compound	system	method	remark	isotropic ¹¹⁵In hyperfine coupling [MHz]	principal ¹¹⁵In hyperfine value (smallest in size) [MHz]	principal ¹¹⁵In hyperfine value (middle in size) [MHz]	principal ¹¹⁵In hyperfine value (largest in size) [MHz]
low-density amorphous InGaZnO4 (5.24 g/cm³)	In atom (neighbours O at 2.06, 2.08, 2.16, 2.16 and 2.23 Å; nearest metal In at 3.21 Å; 4.41 Å from the defect) at an O vacancy (charge +1; the missing O was bonded to 1 In and 2 Zn; nearest metals Zn at 2.0 Å, In at 2.2 Å, Zn at 2.9 Å, Ga at 3.1 Å and Ga at 3.3 Å)	LAK on r²SCAN geometries	not checked against measurements; a learned potential made the glass; it may ionize in a larger cell; the isotropic part lacks core polarization; this form is never the stable one in HSE06	210	209	210	212